formula & case & theory & remark & average bond length of NH$_2$ coordinated to 2 cations on the positively polarized surface [Å] & average net Bader charge of 2-fold cation-coordinated NH$_2$ at the positive polar surface [e] & average bond length of 2-fold coordinated O at the positive polar surface [Å] & mean Bader partial charge on oxygen atoms bridging 2 cations at the face toward which the polarization points [e] & average bond length of 3-fold coordinated O at the positive polar surface [Å] & mean Bader partial charge on oxygen atoms bridging 3 cations at the face toward which the polarization points [e] \\
\hline
unsupported 8-cation-layer (101) slab cleaved from ferroelectric o-Hf$_{0.5}$Zr$_{0.5}$O$_2$ (Pca21) & polar axis c, Hf and Zr in alternate planes, with 1 × (NH2⁻ added on the positive face and H⁺ added on the negative face) per 37 Å² cell & r2SCAN+rVV10 & not checked against measurements & 2.33 & -0.61 & 2.03 & -1.29 & 2.13 & -1.33 \\